We ran HSE06 on C_{O}-La_{Al} in α-Al₂O₃ (#167) (charge -1, spin 1/2, about C1 symmetry, nucleus: O with 4 Al at 1.85 to 1.95 Å, 2.67 Å from the atom with the most spin) and found that its principal ¹⁷O hyperfine value (smallest in size) is -17.0 MHz, its principal ¹⁷O hyperfine value (middle in size) is -17.1 MHz, its principal ¹⁷O hyperfine value (largest in size) is -27.9 MHz and its core-polarization part of the isotropic ¹⁷O hyperfine coupling is 2.40 MHz. When La_{Zr}-W_{Hf} in ordered Hf₀.₅Zr₀.₅O₂ (#7) (polar orthorhombic phase, Hf and Zr in alternate (001) planes, charge -1, spin 1, about C1 symmetry, nucleus: O with 1 W at 2.06 Å, 2 Zr at 2.14 to 2.25 Å and 1 Hf at 2.26 Å, 2.06 Å from the atom with the most spin) is calculated with HSE06, the principal ¹⁷O hyperfine value (smallest in size) is -0.66 MHz, the principal ¹⁷O hyperfine value (middle in size) is -4.48 MHz, the principal ¹⁷O hyperfine value (largest in size) is 6.06 MHz and the core-polarization part of the isotropic ¹⁷O hyperfine coupling is 2.06 MHz. We ran HSE06 on Sn_{Si}-Cuᵢ in alpha-quartz SiO₂ (charge 0, spin 1/2, about C1 symmetry, nucleus: O with 1 Si at 1.60 Å and 1 Sn at 1.96 Å, 1.96 Å from the atom with the most spin) (remark: this charge is never the stable one) and found that its principal ¹⁷O hyperfine value (smallest in size) is -56.2 MHz, its principal ¹⁷O hyperfine value (middle in size) is -56.5 MHz, its principal ¹⁷O hyperfine value (largest in size) is -108 MHz and its core-polarization part of the isotropic ¹⁷O hyperfine coupling is 13.2 MHz. When Pt_{Ti} in rutile (TiO₂) (charge +2, spin 1, about C1 symmetry, nucleus: O with 3 Ti at 1.96 to 1.97 Å, 2.76 Å from the atom with the most spin, mean of 3 alike) is calculated with HSE06, the principal ¹⁷O hyperfine value (smallest in size) is -0.17 MHz, the principal ¹⁷O hyperfine value (middle in size) is -1.10 MHz, the principal ¹⁷O hyperfine value (largest in size) is -5.92 MHz and the core-polarization part of the isotropic ¹⁷O hyperfine coupling is 1.72 MHz. We ran HSE06 on V_{O}-V_{O} in monoclinic Ga₂O₃ (charge +1, spin 1/2, on the O site with 3 Ga at a mean 1.91 Å and the O site with 3 Ga at a mean 1.87 Å, about C1 symmetry, nucleus: O with 4 Ga at 1.91 to 2.08 Å, 4.23 Å from the atom with the most spin) (remark: this charge is never the stable one) and found that its principal ¹⁷O hyperfine value (smallest in size) is -33.7 MHz, its principal ¹⁷O hyperfine value (middle in size) is -34.2 MHz, its principal ¹⁷O hyperfine value (largest in size) is -44.9 MHz and its core-polarization part of the isotropic ¹⁷O hyperfine coupling is 2.08 MHz. When Y_{La}-Y_{La} in hexagonal La₂O₃ (charge -1, spin 1/2, about C1 symmetry, nucleus: O with 1 Y at 2.27 Å and 3 La at 2.33 to 2.46 Å, 4.62 Å from the atom with the most spin) is calculated with HSE06 (remark: the defect's images may have set the spin's place), the principal ¹⁷O hyperfine value (smallest in size) is 0.79 MHz, the principal ¹⁷O hyperfine value (middle in size) is 0.83 MHz, the principal ¹⁷O hyperfine value (largest in size) is -9.10 MHz and the core-polarization part of the isotropic ¹⁷O hyperfine coupling is 2.30 MHz. When Sc_{Hf}-Ta_{Hf} in o-HfO₂ (#29) (charge -1, spin 1/2, about C1 symmetry, nucleus: O with 1 Ta at 2.04 Å and 2 Hf at 2.11 to 2.14 Å, 2.04 Å from the atom with the most spin) is calculated with HSE06 (remark: the electron may be partly the host's own), the principal ¹⁷O hyperfine value (smallest in size) is -5.04 MHz, the principal ¹⁷O hyperfine value (middle in size) is 7.57 MHz, the principal ¹⁷O hyperfine value (largest in size) is 8.70 MHz and the core-polarization part of the isotropic ¹⁷O hyperfine coupling is 1.56 MHz. We ran HSE06 on Al_{Mg}-N_{O} in MgO (charge +1, spin 1/2, about C2v symmetry, nucleus: O with 6 Mg at 2.08 to 2.11 Å, 3.01 Å from the atom with the most spin, mean of 2 alike) and found that its principal ¹⁷O hyperfine value (smallest in size) is 1.21 MHz, its principal ¹⁷O hyperfine value (middle in size) is 1.55 MHz, its principal ¹⁷O hyperfine value (largest in size) is 1.62 MHz and its core-polarization part of the isotropic ¹⁷O hyperfine coupling is -0.15 MHz. When Si_{Zr}-Oᵢ in m-ZrO₂ (charge -1, spin 1/2, about C1 symmetry, nucleus: O with 1 O at 1.99 Å and 3 Zr at 2.16 to 2.17 Å, 1.99 Å from the atom with the most spin) is calculated with HSE06 (remark: this charge is never the stable one), the principal ¹⁷O hyperfine value (smallest in size) is 11.0 MHz, the principal ¹⁷O hyperfine value (middle in size) is 11.8 MHz, the principal ¹⁷O hyperfine value (largest in size) is -220 MHz and the core-polarization part of the isotropic ¹⁷O hyperfine coupling is 66.8 MHz. We ran HSE06 on V_{O}-V_{O} in ZrSiO₄ (#141) (charge +1, spin 1/2, about C2v symmetry, nucleus: O with 1 Si at 1.63 Å and 2 Zr at 2.16 to 2.24 Å, 3.52 Å from the atom with the most spin, mean of 4 alike) and found that its principal ¹⁷O hyperfine value (smallest in size) is -1.38 MHz, its principal ¹⁷O hyperfine value (middle in size) is -1.46 MHz, its principal ¹⁷O hyperfine value (largest in size) is -5.89 MHz and its core-polarization part of the isotropic ¹⁷O hyperfine coupling is 0.99 MHz. When Ca_{Y}-Zr_{Y} in cubic Y₂O₃ (#206) (charge -1, spin 1/2, on the Y site with 6 O at a mean 2.28 Å and the Y site with 6 O at a mean 2.28 Å, about C1 symmetry, nucleus: O with 1 Zr at 2.15 Å and 3 Y at 2.24 to 2.34 Å, 2.15 Å from the atom with the most spin) is calculated with HSE06, the principal ¹⁷O hyperfine value (smallest in size) is -8.15 MHz, the principal ¹⁷O hyperfine value (middle in size) is -8.26 MHz, the principal ¹⁷O hyperfine value (largest in size) is -23.5 MHz and the core-polarization part of the isotropic ¹⁷O hyperfine coupling is 3.26 MHz. When Cd_{Ti} in tetragonal SrTiO₃ (charge -1, spin 1/2, about C1 symmetry, nucleus: O with 2 Ti at 2.02 to 2.09 Å, 1 O at 2.24 Å and 2 Sr at 2.64 to 2.80 Å, with the most spin) is calculated with HSE06 (remark: this charge is never the stable one; some of the distortion may be the host's own), the principal ¹⁷O hyperfine value (smallest in size) is 20.4 MHz, the principal ¹⁷O hyperfine value (middle in size) is 21.3 MHz, the principal ¹⁷O hyperfine value (largest in size) is -215 MHz and the core-polarization part of the isotropic ¹⁷O hyperfine coupling is 68.6 MHz. When Y on Ge's site in rutile GeO2 (P42/mnm) (charge +1, spin 1, about C2v symmetry, nucleus: O with 2 Ge at 1.82 Å and 1 Y at 2.11 Å, 2.88 Å from the atom with the most spin, mean of 2 alike) is calculated with HSE06, the principal ¹⁷O hyperfine value (smallest in size) is 0.07 MHz, the principal ¹⁷O hyperfine value (middle in size) is -1.11 MHz, the principal ¹⁷O hyperfine value (largest in size) is -5.62 MHz and the core-polarization part of the isotropic ¹⁷O hyperfine coupling is 1.65 MHz. We ran HSE06 on Mg_{In}-Ti_{In} in cubic In₂O₃ (charge +1, spin 1/2, on the In site with 6 O at a mean 2.18 Å and the In site with 6 O at a mean 2.19 Å, about C1 symmetry, nucleus: O with 1 Ti at 1.93 Å and 3 In at 2.32 to 2.48 Å, 2.25 Å from the atom with the most spin) (remark: a lower, rearranged state exists) and found that its principal ¹⁷O hyperfine value (smallest in size) is 0.00 MHz, its principal ¹⁷O hyperfine value (middle in size) is -0.95 MHz, its principal ¹⁷O hyperfine value (largest in size) is -149 MHz and its core-polarization part of the isotropic ¹⁷O hyperfine coupling is 43.8 MHz. When P_{Si}-V_{Si} in zircon-type HfSiO₄ (charge 0, spin 1/2, about C1 symmetry, nucleus: O with 1 Si at 1.63 Å and 2 Hf at 2.13 to 2.23 Å, 2.66 Å from the atom with the most spin) is calculated with HSE06, the principal ¹⁷O hyperfine value (smallest in size) is -3.47 MHz, the principal ¹⁷O hyperfine value (middle in size) is -3.60 MHz, the principal ¹⁷O hyperfine value (largest in size) is -13.2 MHz and the core-polarization part of the isotropic ¹⁷O hyperfine coupling is 2.31 MHz.